Ag<sub>3</sub>Au<sub>2</sub>Sn [Fddd, no. 70] | r2SCAN | spectral reflectance R(λ) at 450 nm: 66 % | spectral reflectance R(λ) at 550 nm: 70 % | spectral reflectance R(λ) at 633 nm: 73 % | spectral reflectance R(λ) at 650 nm: 74 %
NiPd4Zn3 [P4/mmm] | r2SCAN | spectral reflectance R(λ) at 450 nm: 55 % | spectral reflectance R(λ) at 550 nm: 58 % | spectral reflectance R(λ) at 633 nm: 59 % | spectral reflectance R(λ) at 650 nm: 59 %
IrPtP [P2<sub>1</sub>/c, no. 14] | r2SCAN | spectral reflectance R(λ) at 450 nm: 58 % | spectral reflectance R(λ) at 550 nm: 59 % | spectral reflectance R(λ) at 633 nm: 58 % | spectral reflectance R(λ) at 650 nm: 58 %
LaIr<sub>4</sub>Ge<sub>2</sub> [P4<sub>2</sub>/mnm, no. 136] | r2SCAN | spectral reflectance R(λ) at 450 nm: 55 % | spectral reflectance R(λ) at 550 nm: 54 % | spectral reflectance R(λ) at 633 nm: 53 % | spectral reflectance R(λ) at 650 nm: 53 %
Ca<sub>2</sub>CuAg [P4/mmm, no. 123] | r2SCAN | spectral reflectance R(λ) at 450 nm: 43 % | spectral reflectance R(λ) at 550 nm: 66 % | spectral reflectance R(λ) at 633 nm: 66 % | spectral reflectance R(λ) at 650 nm: 63 %
Sc<sub>4</sub>Pd<sub>3</sub>Au [R-3m, no. 166] | r2SCAN | spectral reflectance R(λ) at 450 nm: 21 % | spectral reflectance R(λ) at 550 nm: 37 % | spectral reflectance R(λ) at 633 nm: 60 % | spectral reflectance R(λ) at 650 nm: 62 %
RhRuTe<sub>6</sub> [P-1, no. 2] | r2SCAN+rVV10 | spectral reflectance R(λ) at 450 nm: 56 % | spectral reflectance R(λ) at 550 nm: 54 % | spectral reflectance R(λ) at 633 nm: 52 % | spectral reflectance R(λ) at 650 nm: 53 %
Mg<sub>2</sub>PdCuGe<sub>2</sub> [Ibam, no. 72] | r2SCAN | spectral reflectance R(λ) at 450 nm: 29 % | spectral reflectance R(λ) at 550 nm: 52 % | spectral reflectance R(λ) at 633 nm: 66 % | spectral reflectance R(λ) at 650 nm: 68 %
Nb<sub>2</sub>MoIr [P4/mmm, no. 123] | r2SCAN | spectral reflectance R(λ) at 450 nm: 56 % | spectral reflectance R(λ) at 550 nm: 64 % | spectral reflectance R(λ) at 633 nm: 68 % | spectral reflectance R(λ) at 650 nm: 69 %
CuGa<sub>8</sub> [I4/mmm, no. 139] | r2SCAN | spectral reflectance R(λ) at 450 nm: 91 % | spectral reflectance R(λ) at 550 nm: 92 % | spectral reflectance R(λ) at 633 nm: 92 % | spectral reflectance R(λ) at 650 nm: 92 %
BaMgRuGa<sub>2</sub> [P4/mmm, no. 123] | r2SCAN | spectral reflectance R(λ) at 450 nm: 44 % | spectral reflectance R(λ) at 550 nm: 40 % | spectral reflectance R(λ) at 633 nm: 38 % | spectral reflectance R(λ) at 650 nm: 38 %
Hf<sub>3</sub>FeRu<sub>4</sub> [P4/mmm, no. 123] | r2SCAN | spectral reflectance R(λ) at 450 nm: 50 % | spectral reflectance R(λ) at 550 nm: 54 % | spectral reflectance R(λ) at 633 nm: 55 % | spectral reflectance R(λ) at 650 nm: 55 %
copper magnesium tin selenide [P-42m, no. 111] | r2SCAN | spectral reflectance R(λ) at 450 nm: 23 % | spectral reflectance R(λ) at 550 nm: 22 % | spectral reflectance R(λ) at 633 nm: 23 % | spectral reflectance R(λ) at 650 nm: 23 %
Zr<sub>10</sub>Si<sub>3</sub>Sb<sub>3</sub> [P-62m, no. 189] | r2SCAN | spectral reflectance R(λ) at 450 nm: 49 % | spectral reflectance R(λ) at 550 nm: 48 % | spectral reflectance R(λ) at 633 nm: 51 % | spectral reflectance R(λ) at 650 nm: 52 %
CaCoSi<sub>2</sub> [P2<sub>1</sub>/m, no. 11] | r2SCAN | spectral reflectance R(λ) at 450 nm: 41 % | spectral reflectance R(λ) at 550 nm: 46 % | spectral reflectance R(λ) at 633 nm: 47 % | spectral reflectance R(λ) at 650 nm: 47 %
ScHfSn<sub>4</sub> [Amm2, no. 38] | r2SCAN | spectral reflectance R(λ) at 450 nm: 55 % | spectral reflectance R(λ) at 550 nm: 57 % | spectral reflectance R(λ) at 633 nm: 57 % | spectral reflectance R(λ) at 650 nm: 57 %